DFT results

Crystal  Space group  Case  Theory  Remark  Result
theta-Al2O3  -  vacant aluminum site (Va(Al)), charge +2, spin 3/2, on the Al site with 4 O at a mean 1.77 Å, about C1 symmetry, nucleus: Al with 6 O at 1.85 to 2.00 Å, 1.9 Å from the atom with the most spin, mean of 2 alike  r2SCAN on HSE06 geometries  a lower, rearranged state exists; the state is in doubt; the ground state is unsure  ²⁷Al nuclear quadrupole coupling constant (NQCC) 3.33 MHz; atomic spin population (Voronoi partitioning) -0.007 electrons
the gas-phase dissociation NbFCl4⁻ → NbFCl3 + Cl⁻  -  -  ωB97M-V//ωB97X-D3(BJ)  not checked against measurements  E_diss at 0 K 2.73 eV
the reaction Cu(acac)2* → Cu(acac)* + acac* on Al-terminated θ-CuAl2(001) precovered with 1.1 acac per nm²  -  1.83 nm² cell, acac: acetylacetonate  harmonic transition-state theory on RPBE//rev-vdW-DF2  it may split as it lands; the barrier may be far too high, as the path may not begin at the reactant's lowest pose; the surface itself rearranges; may be too fast, as any rise to the separated fragments isn't counted  log10 of the rate constant of the forward reaction in s⁻¹ at 200 °C 3.1; log10 of the rate constant of the forward reaction in s⁻¹ at 300 °C 4.8; log10 of the rate constant of the forward reaction in s⁻¹ at 400 °C 6.1
[Cu(C6H6O7)(H2O)3](aq)  -  octahedral, doublet, ligand bound by 1 alcohol OH and 2 carboxyl O, protonated at carboxyl O and coordinated alcohol O; ligand, in any protonation state: citrate  ωB97M-V/SMD//B3LYP-D4 with no outer waters  -  ε_HOMO -9.800 eV; E_LUMO (possibly a diffuse state) -0.448 eV; implicit solvation energy -249.8 kJ mol⁻¹; dipole moment μ 17.80 D
CoCl2(10-14) facet  -  reaction Co(TMEDA)* + 2 Cl* → Co vacancy + CoCl2(TMEDA)(g) (TMEDA = tetramethylethylenediamine) at a top Co atom (originally bonded to 5 Cl), 1.49 nm² cell  HSE06-D3(BJ)//r2SCAN+rVV10  not checked against measurements  etch product desorption energy 2.27 eV
antipolar o-Hf0.75Zr0.25O2 (Pbca)  -  stress-free, one quasi-random Hf24Zr8O64 cell  r2SCAN+rVV10  not checked against measurements  E − E_Pca2_1 -18.3 meV per formula unit
the reaction WBr5* + SiH3* → WBr4* + SiH3Br* on W(110)  -  -  r2SCAN+rVV10//rev-vdW-DF2  this method puts whole depositions too far uphill  energy change of the surface reaction, each species adsorbed on its own -0.14 eV
freestanding monolayer h-BN with Ti substituted at the B site  -  -  rev-vdW-DF2  the electrons may not be bound; such values missed their lab check  E(-1/0) - E_VBM 4.36 eV; Fermi-level position of the 0/-1 charge-state transition, with the vacuum level as zero -1.61 eV
hydroxylated monoclinic ZrO2(-111) facet bearing 4.5 bridging OH groups per square nanometer  -  reaction O-H* + MoOF4 → O-MoOF3* + HF, 1.33 nm² cell, gas at 10 Pa  transition-state theory on ωB97M-V//r2SCAN+rVV10  not checked against measurements; other bonds change too  Ea for desorption of the gaseous product (Arrhenius, 250 °C) 0.80 eV; log10 of the desorption rate constant of the gaseous product in s⁻¹ at 250 °C 8.1
monoclinic HfO2  P21/c  Ru on Hf's site, charge -2  r²SCAN  such values missed their lab check, which had only other elements; the frozen core may make Hf's shifts 10 to 20% too large  initial-state Hf 4f BE shift vs. pristine bulk (one atom, 3.0 Å from defect center) -0.46 eV; hafnium 4f initial-state core-level shift (CLS) in binding energy with respect to the pristine crystal, for the one atom with the lower value among 2 inequivalent types 3.3 Å from the center of the defect -0.47 eV; Hf 4f BE shift vs. defect-free bulk in the initial-state approximation (single atom 3.3 Å from the defect centre, higher-valued of 2 environments at this distance) -0.40 eV; initial-state Hf 4f BE shift vs. pristine bulk (one atom, 3.4 Å from defect center) -0.41 eV; initial-state Hf 4f BE shift vs. pristine bulk (one atom, 3.5 Å from defect center) -0.50 eV; initial-state Hf 4f BE shift vs. pristine bulk (one atom, 3.6 Å from defect center) -0.58 eV
isolated Cl⁰–Os⁰ atom pair  -  lowest electronic state found, spin-unrestricted  scalar-relativistic Hartree-Fock  unlike r2SCAN's  net number of unpaired electrons at 1.1 Å 3; net number of unpaired electrons at 1.4 Å 3; net number of unpaired electrons at 2 Å 5
gas-phase reaction Hf(OEt)4 → Hf(OH)(OEt)3 + C2H4  -  -  CCSD(T)//PBE0-D3(BJ)  not checked against measurements  ΔH_rxn at 298 K 58.6 kJ mol⁻¹
an intermediate of the gas-phase reaction Hf(N(CH3)2)4 + cyclo[NHSiH2NHSiH2] → Hf(NHSiH2NHSiH2N(CH3)2)(N(CH3)2)3  -  singlet, with both the old and the new bonds; second reactant: a molecular model of a silazane ring of two Si; surface modeled: silicon nitride  ωB97X-D3(BJ)  -  length of the additional Hf-Si bond between the two reactants 2.85 angstrom; order of the additional hafnium-silicon bond between the two reacting species from Mayer analysis 0.20; length of the additional Hf-H bond between the two reactants 2.37 angstrom; order of the additional hafnium-hydrogen bond between the two reacting species from Mayer analysis 0.17; Hirshfeld fragment charge (first reactant) 0.06 e
the gas-phase dissociation FeH(CO)4 → Fe(CO)4 + H  -  -  ωB97M-V//ωB97X-D3(BJ)  not checked against measurements; a ground state's spin is unsure  bond dissociation energy (BDE) at 0 K 2.58 eV
B2 LuMg  Pm-3m  r2SCAN structure  LAK  -  G/A (ballistic) across (001) 0.621 ×10¹⁵ S/m²; G/A (ballistic) across (110) 0.675 ×10¹⁵ S/m²; G/A (ballistic) across (111) 0.662 ×10¹⁵ S/m²
aqueous oxidation of the Si-Si bond of SiH-Si across the dimer of a nine-atom cage cut from Si(100) and capped with H (a cluster model of silicon) by H2O2  -  3 further explicit waters, etchant at 1 mol/L, multistep oxidation  ωB97M-V/SMD//B3LYP-D4  this method missed its lab check; the change with temperature is unreliable  largest free energy barrier at 80 °C measured from the reactants or any preceding minimum 130.2 kJ mol⁻¹; log₁₀(k_TST/s⁻¹) per bond (80 °C, [etchant] = 1 M) -6.4
gaseous NF2  -  name: nitrogen difluoride  ωB97X-D3(BJ)  -  ω_harm (mode 1 of 3, numbered by increasing wavenumber) 598 1/cm; ω_harm (mode 2 of 3, numbered by increasing wavenumber) 1005 1/cm; ω_harm (mode 3 of 3, numbered by increasing wavenumber) 1149 1/cm
the reaction Pt(CH3)(Cp)* → Pt(CH3)* + (Cp)* on Si-terminated PtSi(011) (axes b < a < c)  -  -  harmonic transition-state theory on r2SCAN+rVV10//rev-vdW-DF2  the same calculation in rev-vdW-DF2 missed its lab check on barriers  log10(k_rev/s⁻¹) at 300 °C, per site at unit coverages 5.9
a-In–Ga–Zn–O with cation ratio In:Ga:Zn = 5:1:6  -  O atom (bonded to 1 In and 3 Zn; 3.30 Å from the defect) at an O vacancy (charge +2; the missing O was bonded to 1 In, 1 Ga and 2 Zn; nearest metals Zn at 2.0 Å, Ga at 2.1 Å, In at 2.3 Å, Zn at 2.8 Å and Zn at 3.0 Å)  LAK on r2SCAN geometries  such values missed their lab check; a learned potential made the glass  C_Q(¹⁷O) 4.08 MHz
amorphous In-Ga-Zn oxide (In:Ga:Zn = 5:1:3)  -  In atom (with a share of the trapped electrons; neighbours O at 2.15, 2.26, 2.29, 2.38 and 2.65 Å; nearest metal In at 3.04 Å; 4.92 Å from the defect) at an O vacancy holding one H (charge -1; as H on metal; the missing O was bonded to 3 In and 1 Zn; nearest metals In at 1.7 Å, Zn at 2.1 Å, In at 2.5 Å, In at 2.6 Å and In at 3.4 Å)  LAK ΔSCF on r2SCAN geometries  not checked against measurements; a learned potential made the glass; it may ionize in a larger cell; metals trap two of the electrons, and in HSE06 such forms are almost never as stable as charge +1; without the cell's charged background, about 0.2 eV higher per unit of positive charge  ΔEB(In 3d) with respect to the pristine-film In average -0.20 eV
vacant O site in amorphous In–Ga–Zn oxide (In:Ga:Zn = 1:3:6)  -  mean over 4 sites with 2 Ga + 1 Zn around the O site, Fermi level at the conduction band minimum, against ½O2  HSE06  a learned potential made the glass; not checked against measurements; some of its traps are shallow in r2SCAN, and may ionise in a larger cell  E_f (q = 0) 3.51 eV
hybrid organosilica glass (SiCOH) with CH2 substituted for one in four bridging oxygens (simulation cell Si32C16O48H32)  -  one CO molecule, at one cell's bottleneck, in a ring of 8 Si, 2 C and 6 O atoms, centred 1.32 Å from the nearest atom of the undisturbed glass, closest contact O to H 2.35 Å  r2SCAN on r2SCAN+rVV10 geometries  not checked against measurements; the glass is a bond-switching model; the top is approximate, as no saddle converged  permeation energy barrier ΔE_perm (top of the easiest pathway through the glass, with the free gas as zero) 0.73 eV; diffusion barrier (highest point on the lowest-barrier path through the glass, relative to the lowest-energy site) 0.81 eV
p(2×1)-O/Mo(110) (0.5 ML, threefold hollow)  -  surface Mo atom (bonded to 2 O and 10 Mo, and to C of the adsorbate; 1.1 Å below the adsorbate-free surface's top heavy atom) beside reacted AlMe3 (split into C2H6Al (on O) and CH3 (on Mo)), coverage 0.89 per nm²  r2SCAN on r2SCAN+rVV10 geometries  other products may be lower  initial-state Bader charge of Mo (no core hole) 0.70 e; Bader charge on core-ionised Mo, counting the hole's positive charge 0.24 e
gaseous SiH4  -  name: silane  ωB97M-V//ωB97X-D3(BJ)  -  H 1s character of the vertically ionized orbital 59 %; Si 3p character of the vertically ionized orbital 37 %; contribution from outside the free atoms' occupied shells to the orbital emptied by vertical ionisation 4 %; RMS radius of the orbital vacated by vertical ionization 1.6 angstrom